| compound | symmetry | theory | result |
|---|---|---|---|
| Sr2ZnGa3 | Cm, no. 8 | DFT (r2SCAN) | Fermi-level DOS projected onto Sr 4d orbitals (per eV per Sr atom) 0.32; Fermi-level DOS projected onto Zn 3d orbitals (per eV per Zn atom) 0.009; Fermi-level DOS projected onto Ga 4s orbitals (per eV per Ga atom) 0.023; Fermi-level DOS projected onto Ga 4p orbitals (per eV per Ga atom) 0.32 |
| SrIrSi3 | I4mm, no. 107 | DFT (r2SCAN) | calculated band gap with SOC 0.00 eV |
| Ba2Pd6GaAs | R-3m, no. 166 | DFT (r2SCAN) | number of 5p electrons per barium atom in filled states 6.0; DOS-weighted average of E − EF over occupied Ba 5p states -13.52 eV; number of 4d electrons per palladium atom in filled states 9.5; DOS-weighted average of E − EF over occupied Pd 4d states -2.53 eV; number of 4s electrons per gallium atom in filled states 1.2; DOS-weighted average of E − EF over occupied Ga 4s states -6.81 eV |
| Ca4Sb2O | P21/m, no. 11 | r²SCAN+rVV10 | number of 5s electrons per antimony atom in filled states 1.8; occupied Sb 5s band centre relative to the VBM -8.30 eV; number of 5p electrons per antimony atom in filled states 4.9; occupied Sb 5p band centre relative to the VBM -1.37 eV; number of 2p electrons per oxygen atom in filled states 5.4; occupied O 2p band centre relative to the VBM -3.73 eV |